First-principles data

Q: What does optB88-vdW//r2SCAN+rVV10 give for the reaction Ru(EtCp)(NC4H4) → Ru(EtCp)* + NC4H4* (Ru(EtCp)(NC4H4) = (ethylcyclopentadienyl)(pyrrolyl)ruthenium) on bare Cu(111) (0.88 nm² cell) (remark: r2SCAN+rVV10 missed its lab check on barriers)?
A: The energy of the transition state with respect to the separated reactants is -0.17 eV.

Task: estimate the HSE06-D3(BJ)//r2SCAN+rVV10 result for the reaction [C2H3O2]* + Ru(cymene)(chd) → [C2H3O2]Ru(cymene)* + chd (Ru(cymene)(chd) = (1,3-cyclohexadiene)(p-cymene)ruthenium) at a full inhibitor layer of acetic acid (bound by AcOH + OH* → C2H3O2* + H2O; 3.4 per nm²) on amorphous SiO<sub>2</sub> with 4.1 OH per 100 Å² of surface (1.45 nm² cell) (remark: not checked against measurements; from a constrained structure, not a true saddle; one patch of a glass that a learned potential made; the products lie above the transition state; the slab has a lower form).
Answer: energy of the transition state with respect to the separated reactants 2.34 eV

Q: What does rev-vdW-DF2//r2SCAN+rVV10 give for the reaction Mo(CO)6 → MoC6O6(NH2)* (in which the surface's Si-N bond parts, with what it took from the surface in brackets) at a full inhibitor layer of benzenethiol (bound by PhSH + NH2* → C6H5S* + NH3; 3.4 per nm²), less one molecule per cell, on amorphous Si<sub>3</sub>N<sub>4</sub> with 4.3×10¹⁴ cm⁻² NH<sub>2</sub> and 4.3×10¹⁴ cm⁻² NH (1.16 nm² cell) (remark: not checked against measurements; its edge-sharing tetrahedra may be unusually reactive; one patch of a glass that a learned potential made; the slab has a lower form)?
A: The energy of the transition state with respect to the separated reactants is 1.18 eV, the activation barrier relative to the adsorbed state is 1.58 eV, the E<sub>TS</sub>(inhibited) − E<sub>TS</sub>(uninhibited), each at its best site is 0.14 eV and the ΔE<sub>rxn</sub> (separated reactants → adsorbed products) is -0.17 eV.

Task: estimate the PBE0-D3(BJ) on r2SCAN+rVV10 geometries result for the reaction Si-Si + NH3 → Si-NH2 + H-Si of one molecule with one Si-Si bond in Si<sub>44</sub>O<sub>66</sub> model of amorphous SiOₓ with x = 1.5 (at one 2.42 Å bond picked for a low transition state, with the attacked Si bonded to 2 O and 2 Si, and the leaving Si to 2 O and 2 Si at angles of 101°, 105° and 125° to the bond) (remark: barely checked against measurements; the glass is a bond-switching model; probably about 0.2 eV too low, to judge by coupled cluster on molecules; the search may have missed a lower form).
Answer: E(TS) − E(free molecule) − E(empty glass) 1.87 eV

Task: estimate the HSE06-D3(BJ)//r2SCAN+rVV10 result for the reaction O-H* + HfCl4 → O-HfCl3* + HCl at a full inhibitor layer of (dimethylamino)trimethylsilane (bound by SiMe3(NMe2) + H* → SiC3H9* + C2H7N; 2.8 per nm²), less one molecule per cell, on model native oxide of Cu: Cu<sub>2</sub>O(100), bridging OH coverage 5.6 per nm² (1.43 nm² cell) (remark: not checked against measurements).
Answer: energy of the transition state with respect to the separated reactants -0.71 eV, activation barrier relative to the adsorbed state 1.00 eV, E<sub>TS</sub>(inhibited) − E<sub>TS</sub>(uninhibited), each at its best site 0.22 eV, ΔE<sub>rxn</sub> (separated reactants → adsorbed products) -0.85 eV and reaction energy between isolated reactants and isolated products -0.71 eV

Q: What does r2SCAN+rVV10 give for the reaction [C2H3O2]* + MoCl5 → Cl* + [C2H3O2]MoCl4* at a full inhibitor layer of acetic acid (bound by AcOH → C2H3O2* + ½ H2; 7.4 per nm²) on bare W(110) (1.48 nm² cell) (remark: not checked against measurements)?
A: The energy of the transition state with respect to the separated reactants is 1.05 eV and the ΔE<sub>rxn</sub> (separated reactants → adsorbed products) is -0.84 eV.

Task: estimate the PBE0-D3(BJ) on r2SCAN+rVV10 geometries result for the reaction B-N + HF → B-F + H-N of one molecule with one B-N bond in amorphous SiBCN with 8% H (modelled as Si28B24N54C8H10) (mean over 3 typical bonds) (remark: barely checked against measurements; the glass is a bond-switching model; this glass's gap and easiest reactions may be those of defects; probably about 0.2 eV too low, to judge by coupled cluster on molecules; many such bonds gave no path; at some sites the attacked bond doesn't fully break; at some sites a higher saddle may lie on the way).
Answer: E(TS) − E(free molecule) − E(empty glass) 0.83 eV and reaction barrier measured from the molecule's most stable state beside the bond 0.67 eV

Q: What does optB88-vdW//r2SCAN+rVV10 give for the reaction [C6H15O3Si]* + Hf(NEtMe)4 → NEtMe* + [C6H15O3Si]Hf(NEtMe)3* (Hf(NEtMe)4 = tetrakis(ethylmethylamido)hafnium) at a full inhibitor layer of trimethoxy(propyl)silane (bound by Si(nPr)(OMe)3 → SiC6H15O3* + ½ H2; 1.9 per nm²) on bare Ru(0001) (1.57 nm² cell) (remark: not checked against measurements)?
A: The energy of the transition state with respect to the separated reactants is 1.68 eV, the activation barrier relative to the adsorbed state is 2.84 eV and the ΔE<sub>rxn</sub> (separated reactants → adsorbed products) is -0.23 eV.

Task: estimate the r2SCAN on r2SCAN+rVV10 geometries result for the reaction Si-O + HF → Si-F + H-O of one molecule with one Si-O bond in amorphous SiOCN with 11 at.% H (Si<sub>40</sub>O<sub>40</sub>N<sub>18</sub>C<sub>10</sub>H<sub>14</sub> model) (mean over 3 typical bonds) (remark: barely checked against measurements; the glass is a bond-switching model; probably about 0.2 eV too low, to judge by coupled cluster on molecules; at some sites the attacked bond doesn't fully break; at some sites a higher saddle may lie on the way).
Answer: E(TS) − E(free molecule) − E(empty glass) 1.29 eV and reaction barrier measured from the molecule's most stable state beside the bond 1.75 eV

Q: What does optB88-vdW//r2SCAN+rVV10 give for the reaction Ru(tmm)(CO)3 → Ru(tmm)(CO)2* + CO* (Ru(tmm)(CO)3 = tricarbonyl(trimethylenemethane)ruthenium) at a full inhibitor layer of butylphosphonic acid (bound by BuPO3H2 → PC4H10O3* + ½ H2; 5.6 per nm²), less one molecule per cell, on bare TiN(100) (1.78 nm² cell) (remark: not checked against measurements; from a constrained structure, not a true saddle)?
A: The energy of the transition state with respect to the separated reactants is 3.33 eV, the activation barrier relative to the adsorbed state is 4.03 eV and the E<sub>TS</sub>(inhibited) − E<sub>TS</sub>(uninhibited), each at its best site is 3.91 eV.

Task: estimate the rev-vdW-DF2//r2SCAN+rVV10 result for the reaction O-H* + Hf(MeCp)2Me(OMe) → O-Hf(MeCp)2Me* + MeOH (Hf(MeCp)2Me(OMe) = methoxo(methyl)bis(methylcyclopentadienyl)hafnium) at a full inhibitor layer of butanethiol (bound by BuSH + OH* → C4H9S* + H2O; 3.3 per nm²) on amorphous HfO<sub>2</sub> with 6.7 OH per 100 Å² of surface (1.19 nm² cell) (remark: not checked against measurements; a surface atom is drawn up, over an unknown barrier; an unconfirmed saddle; one patch of a glass that a learned potential made).
Answer: energy of the transition state with respect to the separated reactants 0.91 eV, activation barrier relative to the adsorbed state 1.83 eV and E<sub>TS</sub>(inhibited) − E<sub>TS</sub>(uninhibited), each at its best site 1.40 eV

Q: What does PBE0-D3(BJ) on r2SCAN+rVV10 geometries give for the reaction Ta-O + NH3 → Ta-NH2 + H-O of one molecule with one Ta-O bond in vitreous Ta<sub>2</sub>O<sub>5</sub> (at one 2.04 Å bond picked for a low transition state, with the attacked Ta bonded to 6 O, and the leaving O to 2 Ta at an angle of 110° to the bond) (remark: barely checked against measurements; a learned potential made the glass; other bonds change too; probably about 0.2 eV too low, to judge by coupled cluster on molecules; the search is unsure in glasses with a metal; the attacked bond doesn't fully break)?
A: The E(TS) − E(free molecule) − E(empty glass) is 0.08 eV.

Q: What does rev-vdW-DF2 on r2SCAN+rVV10 geometries give for the reaction Si-O + NH3 → Si-NH2 + H-O of one molecule with one Si-O bond in vitreous Si<sub>2</sub>N<sub>2</sub>O (at one 1.63 Å bond picked for a low transition state, with the attacked Si bonded to 3 O and 1 N, and the leaving O to 2 Si at an angle of 120° to the bond) (remark: barely checked against measurements; a learned potential made the glass; probably about 0.2 eV too low, to judge by coupled cluster on molecules; the attacked bond doesn't fully break)?
A: The E(TS) − E(free molecule) − E(empty glass) is 0.29 eV and the reaction barrier measured from the molecule's most stable state beside the bond is 1.26 eV.

Task: estimate the r2SCAN+rVV10 result for the reaction O-H* + AlMe2(OiPr) → O-AlMe(OiPr)* + CH4 (AlMe2(OiPr) = isopropoxodimethylaluminium) at a full inhibitor layer of aniline (bound by aniline + OH* → C6H6N* + H2O; 4.5 per nm²) on amorphous Al<sub>2</sub>O<sub>3</sub> with 7.2 OH per 100 Å² of surface (1.11 nm² cell) (remark: not checked against measurements; one patch of a glass that a learned potential made; the slab has a lower form).
Answer: energy of the transition state with respect to the separated reactants 0.66 eV, activation barrier relative to the adsorbed state 1.20 eV, E<sub>TS</sub>(inhibited) − E<sub>TS</sub>(uninhibited), each at its best site 2.56 eV and reaction energy between isolated reactants and isolated products -1.25 eV

Q: What does optB88-vdW//r2SCAN+rVV10 give for the reaction MoCl5 → MoCl4* + Cl* at a full inhibitor layer of aniline (bound by aniline → C6H6N* + ½ H2; 2.0 per nm²), less one molecule per cell, on bare cobalt(0001) (1.47 nm² cell) (remark: not checked against measurements; an unconfirmed saddle)?
A: The energy of the transition state with respect to the separated reactants is -4.28 eV.

Q: What does r2SCAN on r2SCAN+rVV10 geometries give for the reaction Ge-S + H2O → Ge-OH + H-S of one molecule with one Ge-S bond in vitreous GeS<sub>2</sub> (at one 2.15 Å bond picked for a low transition state, with the attacked Ge bonded to 3 S, and the leaving S to 2 Ge at an angle of 105° to the bond) (remark: barely checked against measurements; a learned potential made the glass; probably about 0.2 eV too low, to judge by coupled cluster on molecules; the attacked bond doesn't fully break)?
A: The E(TS) − E(free molecule) − E(empty glass) is -0.11 eV and the reaction barrier measured from the molecule's most stable state beside the bond is 1.15 eV.

Q: What does r2SCAN+rVV10 give for the reaction Si-H + H2 → Si-H + H2 of one molecule with one Si-H bond in a-SiC:H with 42 at.% H (modeled as Si<sub>40</sub>C<sub>44</sub>H<sub>60</sub>) (at one 1.47 Å bond picked for a low transition state, with the attacked Si bonded to 1 H and 3 C, and the leaving H to 1 Si) (remark: barely checked against measurements; the glass is a bond-switching model; other bonds change too; probably about 0.2 eV too low, to judge by coupled cluster on molecules)?
A: The E(TS) − E(free molecule) − E(empty glass) is 2.30 eV and the reaction barrier measured from the molecule's most stable state beside the bond is 2.30 eV.

Task: estimate the r2SCAN+rVV10 result for the reaction GaMe3 → GaMe2* + Me* (GaMe3 = trimethylgallium) at a full inhibitor layer of butanethiol (bound by BuSH → C4H9S* + ½ H2; 5.9 per nm²), less one molecule per cell, on bare molybdenum(110) (1.54 nm² cell) (remark: not checked against measurements; the top may be a constrained point on the way into the layer).
Answer: energy of the transition state with respect to the separated reactants 0.33 eV

Q: What does r2SCAN+rVV10 give for the ligand transfer F* + Al(CH3)3 → CH3* + AlF(CH3)2, which hands CH3 to a top Ga atom (originally bonded to 3 F and 2 O) on β-Ga<sub>2</sub>O<sub>3</sub>(010) slab with a fluorinated surface holding 11.6 F per nm² (1.37 nm² cell) (remark: this method missed its lab check on barriers; the saddle may be that of another motion; the surface is metastable, as it has a lower form)?
A: The E<sub>TS</sub> − E<sub>separated</sub> reactants is -2.18 eV, the backward barrier from the adsorbed product state is 0.75 eV and the largest cumulative energy rise from any state to a later one on the reaction and desorption pathway is 1.81 eV.

Q: What does rev-vdW-DF2//r2SCAN+rVV10 give for the reaction [C4H9S]* + MoCl5 → Cl* + [C4H9S]MoCl4 at a full inhibitor layer of butanethiol (bound by BuSH + OH* → C4H9S* + H2O; 4.1 per nm²), less one molecule per cell, on amorphous WO3 with 4.1 OH per nm² (a model of tungsten's native oxide) (1.46 nm² cell) (remark: not checked against measurements; from a constrained structure, not a true saddle; one patch of a glass that a learned potential made)?
A: The energy of the transition state with respect to the separated reactants is 0.17 eV and the activation barrier relative to the adsorbed state is 1.38 eV.

Task: estimate the PBE0-D3(BJ) on r2SCAN+rVV10 geometries result for the reaction Si-O + HCl → Si-Cl + H-O of one molecule with one Si-O bond in amorphous organosilicate dielectric (SiCOH) with a CH<sub>2</sub> bridge fraction of 0.25 (model composition Si<sub>32</sub>C<sub>16</sub>O<sub>48</sub>H<sub>32</sub>) (at one 1.62 Å bond picked as typical, with the attacked Si bonded to 3 O and 1 C, and the leaving O to 2 Si at an angle of 142° to the bond) (remark: barely checked against measurements; the glass is a bond-switching model; probably about 0.2 eV too low, to judge by coupled cluster on molecules; the highest of 2 saddles; the attacked bond doesn't fully break; a higher saddle may lie on the way).
Answer: E(TS) − E(free molecule) − E(empty glass) 1.94 eV and reaction barrier measured from the molecule's most stable state beside the bond 2.19 eV

Q: What does r2SCAN on r2SCAN+rVV10 geometries give for the reaction Si-O + HF → Si-F + H-O of one molecule with one Si-O bond in Si<sub>40</sub>O<sub>70</sub> model of amorphous SiOₓ with x = 1.75 (at one 1.63 Å bond picked for a low product, with the attacked Si bonded to 4 O, and the leaving O to 2 Si at an angle of 139° to the bond) (remark: barely checked against measurements; the glass is a bond-switching model; probably about 0.2 eV too low, to judge by coupled cluster on molecules)?
A: The E(TS) − E(free molecule) − E(empty glass) is 0.89 eV and the reaction barrier measured from the molecule's most stable state beside the bond is 1.22 eV.

Q: What does r2SCAN on r2SCAN+rVV10 geometries give for the reaction Ge-O + HF → Ge-F + H-O of one molecule with one Ge-O bond in vitreous GeO<sub>2</sub> (at one 1.75 Å bond picked as typical, with the attacked Ge bonded to 4 O, and the leaving O to 2 Ge at an angle of 132° to the bond) (remark: barely checked against measurements; a learned potential made the glass; other bonds change too; probably about 0.2 eV too low, to judge by coupled cluster on molecules; the attacked bond doesn't fully break)?
A: The E(TS) − E(free molecule) − E(empty glass) is 0.53 eV and the reaction barrier measured from the molecule's most stable state beside the bond is 0.80 eV.

Task: estimate the r2SCAN on r2SCAN+rVV10 geometries result for the reaction Si-N + H2 → Si-H + H-N of one molecule with one Si-N bond in hydrogenated amorphous silicon carbonitride (SiCN:H) with 39% H (modelled as Si36N22C28H54) (at one 1.73 Å bond picked as typical, with the attacked Si bonded to 2 N and 2 C, and the leaving N to 1 H and 2 Si at angles of 121° and 123° to the bond) (remark: barely checked against measurements; the glass is a bond-switching model; probably about 0.2 eV too low, to judge by coupled cluster on molecules).
Answer: E(TS) − E(free molecule) − E(empty glass) 2.32 eV and reaction barrier measured from the molecule's most stable state beside the bond 2.29 eV

Task: estimate the optB88-vdW//r2SCAN+rVV10 result for the reaction Ru(dmpd)2 → Ru(dmpd)* + dmpd* (with further changes of bonds; Ru(dmpd)2 = bis(2,4-dimethylpentadienyl)ruthenium) on clean (001) surface of C54-type TiSi<sub>2</sub> (1.57 nm² cell) (remark: r2SCAN+rVV10 missed its lab check on barriers; a higher saddle may lie on the way; other bonds change too; the saddle may be that of another motion; the slab has a lower form).
Answer: energy of the transition state with respect to the separated reactants -1.92 eV

Q: What does optB88-vdW//r2SCAN+rVV10 give for the reaction Ru(tmm)(CO)3 → Ru(tmm)(CO)2* + CO (Ru(tmm)(CO)3 = tricarbonyl(trimethylenemethane)ruthenium) at a full inhibitor layer of (dimethylamino)trimethylsilane (bound by SiMe3(NMe2) + H* → SiC3H9* + C2H7N; 2.7 per nm²), less one molecule per cell, on native oxide of molybdenum, modeled as amorphous MoO<sub>3</sub> with 4.1 OH per nm² (1.46 nm² cell) (remark: not checked against measurements; from a constrained structure, not a true saddle; one patch of a glass that a learned potential made)?
A: The energy of the transition state with respect to the separated reactants is 0.75 eV and the E<sub>TS</sub>(inhibited) − E<sub>TS</sub>(uninhibited), each at its best site is -0.16 eV.

Q: What does r2SCAN+rVV10 give for the reaction O-H* + Ru(tmm)(CO)3 → O-Ru(CO)3(tmm·H)* (Ru(tmm)(CO)3 = tricarbonyl(trimethylenemethane)ruthenium) at a full inhibitor layer of trimethoxy(propyl)silane (bound by Si(nPr)(OMe)3 + H* → SiC5H13O2* + CH4O; 2.3 per nm²), less one molecule per cell, on hydroxylated m-ZrO<sub>2</sub>(-111) with 4.5 × 10¹⁴ bridging OH/cm² (1.33 nm² cell) (remark: not checked against measurements; from a constrained structure, not a true saddle; the true top may be higher)?
A: The energy of the transition state with respect to the separated reactants is 0.10 eV, the activation barrier relative to the adsorbed state is 1.21 eV and the E<sub>TS</sub>(inhibited) − E<sub>TS</sub>(uninhibited), each at its best site is -0.12 eV.

Task: estimate the PBE0-D3(BJ) on r2SCAN+rVV10 geometries result for the reaction Si-CH3 + HBr → Si-Br + CH4 of one molecule with one Si-CH3 bond in methylated silica glass (SiCOH) with three Si atoms for every two methyl groups (simulation cell Si<sub>27</sub>C<sub>18</sub>O<sub>45</sub>H<sub>54</sub>) (at one 1.84 Å bond picked as typical, with the attacked Si bonded to 3 O and 1 C, and the leaving C to 3 H and 1 Si at angles of 110°, 112° and 112° to the bond) (remark: barely checked against measurements; the glass is a bond-switching model; probably about 0.2 eV too low, to judge by coupled cluster on molecules).
Answer: E(TS) − E(free molecule) − E(empty glass) 1.46 eV and reaction barrier measured from the molecule's most stable state beside the bond 1.86 eV

Q: What does ωB97M-V//r2SCAN+rVV10 give for the reaction O-H* + HfCl4 → O-HfCl3* + HCl at a full inhibitor layer of butylphosphonic acid (bound by BuPO3H2 + OH* → PC4H10O3* + H2O; 3.4 per nm²) on amorphous TiO2 with 4.1 OH per nm² (1.46 nm² cell) (remark: not checked against measurements; a surface atom is drawn up, over an unknown barrier; from a constrained structure, not a true saddle; one patch of a glass that a learned potential made)?
A: The energy of the transition state with respect to the separated reactants is 1.57 eV, the activation barrier relative to the adsorbed state is 3.37 eV and the E<sub>TS</sub>(inhibited) − E<sub>TS</sub>(uninhibited), each at its best site is 3.00 eV.

Task: estimate the rev-vdW-DF2 on r2SCAN+rVV10 geometries result for the reaction B-O + HF → B-F + H-O of one molecule with one B-O bond in borophosphosilicate glass (Si<sub>28</sub>B<sub>6</sub>P<sub>4</sub>O<sub>75</sub>, B:P:Si = 3:2:14) (at one 1.36 Å bond picked for a low transition state, with the attacked B bonded to 3 O, and the leaving O to 1 B and 1 Si at an angle of 139° to the bond) (remark: barely checked against measurements; the glass is a bond-switching model; probably about 0.2 eV too low, to judge by coupled cluster on molecules; the attacked bond doesn't fully break).
Answer: E(TS) − E(free molecule) − E(empty glass) 0.60 eV and reaction barrier measured from the molecule's most stable state beside the bond 0.95 eV

Task: estimate the rev-vdW-DF2//r2SCAN+rVV10 result for the reaction Ru(tmm)(CO)3 → Ru(tmm)(CO)2* + CO* (and then CO leaves to the gas; Ru(tmm)(CO)3 = tricarbonyl(trimethylenemethane)ruthenium) on disordered RuO<sub>2</sub> on Ru(0001) with an OH density of 3.8 nm⁻² (ruthenium native-oxide model) (1.57 nm² cell) (remark: r2SCAN+rVV10 missed its lab check on barriers; its electronic state is in doubt; one patch of a glass that a learned potential made).
Answer: energy of the transition state with respect to the separated reactants 0.51 eV